Simulation summary

gas-phase reaction Hf(N(CH3)2)3Cp + cyclo[NHSiH2NHSiH2] → Hf(NHSiH2NHSiH2N(CH3)2)(N(CH3)2)2Cp, second reactant: a molecular model of a silazane ring of two Si; surface modeled: silicon nitride | ωB97X-D3(BJ) | partial charge on the product's hafnium atom (Hirshfeld scheme) 0.64 e | Hirshfeld charge q(Si) at the product's reaction site 0.39 e